First-principles data

r2SCAN predicts that ZnSe (F-43m) (in tension along [111], other stresses relaxed) has a length of the most stretched Zn–Se bond at 0% tensile strain of 2.454 Å, a length of the most stretched Zn–Se bond at 1% tensile strain of 2.466 Å, a length of the most stretched Zn–Se bond at 2.5% tensile strain of 2.484 Å, a length of the most stretched Zn–Se bond at 5% tensile strain of 2.522 Å, a length of the most stretched Zn–Se bond at 7.5% tensile strain of 2.567 Å and a length of the most stretched Zn–Se bond at 10% tensile strain of 2.624 Å.